- HgPbSe₂ [R3m]: DFT-LDA hole mass (harmonic mean over directions) 0.124 m_e
- SnHfCd₂O₆ [C2/m]: LAK hole mass (harmonic mean over directions) 2.055 m_e
- SnZnCl₆, free-standing 2D crystal: GGA-PBEsol (remark: doubtful) hole mass (harmonic mean over directions) 2.780 m_e
- GaScSi₂O₇ [C2]: GGA-PBE hole mass (harmonic mean over directions) 2.182 m_e
- GeSi₂N₄ [Pm], ε_biax = -2.4% in the (100) plane: GGA-PBEsol (remark: doubtful) hole mass (harmonic mean over directions) 1.484 m_e
- AlGa₂As₃ [Cm], ε_[100] = -0.5%, uniaxial: PW91 hole mass (harmonic mean over directions) 0.101 m_e
- W₄S₃Se₄Te [Cm], ε_[010] = +0.8%, uniaxial: r2SCAN+D3(BJ) hole mass (harmonic mean over directions) 0.822 m_e, energy relative to the unstrained cell 0.766 meV/atom, uniaxial stress, positive in tension 1.557 GPa
- Ga₂ScYO₆ [P2₁/c], ε_biax = -3% in the (001) plane: GLLB-SC hole mass (harmonic mean over directions) 1.550 m_e
- PbB2SnO6 [R-3]: PW91 hole mass (harmonic mean over directions) 1.892 m_e
- SnGe₂SiO₈ [C2/m], ε_biax = -1% in the (001) plane: r²SCAN hole mass (harmonic mean over directions) 1.398 m_e, energy relative to the unstrained cell 2.833 meV/atom, mean in-plane stress, positive in tension -4.385 GPa
- TaSbO5 [I4mm]: GGA-PBEsol (remark: doubtful) hole mass (harmonic mean over directions) 1.438 m_e
- ZrGe2N4 [R3m]: WC (remark: doubtful) hole mass (harmonic mean over directions) 1.223 m_e
- GeSi₅C₆ [P3m1], pressure: 2 GPa: GFN1-xTB (tight binding) hole mass (harmonic mean over directions) 1.052 m_e
- SiGe [R3̄m], ε_[0001] = +1%, uniaxial: r²SCAN hole mass (harmonic mean over directions) 0.164 m_e
- Hf4S7Se [P3m1], -1.5% biaxial strain in the (0001) plane: PBE+D3(BJ) (remark: doubtful) hole mass (harmonic mean over directions) 0.376 m_e
- ScInNa₂O₄ [P3̄m1]: GGA-PBEsol (remark: doubtful) hole mass (harmonic mean over directions) 1.252 m_e
- AlB7N8 [Fmm2], at 2 GPa: GFN1-xTB (tight binding) (remark: doubtful) hole mass (harmonic mean over directions) 1.024 m_e
- GePH6F, sheet: DFT-LDA hole mass (harmonic mean over directions) 3.541 m_e
- TiZrHf₂O₈ [Pmm2]: GGA-PBEsol hole mass (harmonic mean over directions) 2.618 m_e
- Zr₂GeSiO₈ [Cmmm]: GGA-PBE hole mass (harmonic mean over directions) 1.785 m_e
- Ba2TiSnO6 [Amm2], +1.6% uniaxial strain along [001]: PBEsol+U (remark: doubtful) hole mass (harmonic mean over directions) 1.091 m_e
- Zn₅Mg₃Te₈ [Pm]: GGA-PBE hole mass (harmonic mean over directions) 0.306 m_e
- PbRbBr₃ [Pm3̄m], lattice parameters set to RbCdBr₃ values: GGA-PBEsol (remark: doubtful: the gap is so narrow that the bands may be inverted) hole mass (harmonic mean over directions) 0.025 m_e
- NaCu7O4 [C2/m]: GGA-PBE (remark: doubtful) hole mass (harmonic mean over directions) 1.145 m_e